formula, system, theory, remark, "net GPC (Nb, 100 °C) [atoms/nm²]", "net GPC (Si, 100 °C) [atoms/nm²]", "net GPC (Nb, 200 °C) [atoms/nm²]", "net GPC (Si, 200 °C) [atoms/nm²]", "net GPC (Nb, 300 °C) [atoms/nm²]", "net GPC (Si, 300 °C) [atoms/nm²]"
"NbSi₂-on-NbSi₂(10-12) thermal ALD (Si-terminated starting surface, NbF₅ pulse then Si₂H₆ pulse)", "doses: 10 Pa for 2 s then 100 Pa for 10 s, with 5 s purges", a mean-field microkinetic model on RPBE//rev-vdW-DF2 (worse than guessing on published processes), "this model missed its lab check; saturation is unsure, as dense layers rebuild the surface; no growth of NbSi2; that may be false, as this functional puts deposition too far uphill", 0.00, 0.00, 0.00, 0.00, 0.00, 0.00